crystal; space group; system; functional; remark; result
Ga3LaMg4; P4/mmm, no. 123; neutral Ga vacancy (9-fold site), 32-atom cell, from the pure elements; r²SCAN; -; ΔEf 1.98 eV
GdPPt; -; thin (11-20)-oriented layer, about 10 Å thick, with Y for the outermost Gd; HSE06; -; calculated bandgap 0.00 eV
AgBiCl6Fr2; Fm-3m, no. 225; neutral Cl vacancy, 30-atom cell, from the pure elements; HSE06; doubtful: it includes the strain energy of another functional's geometry; ΔEf 2.79 eV
(010) Ag5Sn surface; Cmmm, no. 65; 18.1 Å film; r2SCAN+D3(BJ); -; E_vac − EF 4.16 eV
(010) Al2GaInN4 surface; C2/m, no. 12; 6.0 Å film; LDA; -; E_vac − EF 5.01 eV
(010) Br5SbSr4 surface; C2/m, no. 12; 9.2 Å film; GGA-PBEsol; -; E_vac − E_VBM 3.84 eV
AsCaNSr2; Imma, no. 74; Bi on the As site, 1 in 8; r2SCAN+SOC; -; energy of substitution 0.49 eV
Cu2CdO4; I41/a; Cl substituting for O, 1 in 16; r²SCAN; -; "cell parameter a 5.731 Å; c-axis length 9.521 Å; doped-site bond distance d_avg, averaged over the 2 nearest neighbours 2.158 Å; ΔV/V (per-atom volumes) 4.752 %"